With HSE06 + spin-orbit coupling, we obtain for holes in ScCuSi (P-62m) a highest power factor over relaxation time (900 K) of 0.13 ×10¹⁰ W/(m K² s).
With r2SCAN+rVV10, we obtain for Y$_2$CBr$_2$ (R$\bar{3}$m) an isochoric specific heat at 298 K of 0.325 J/(g K).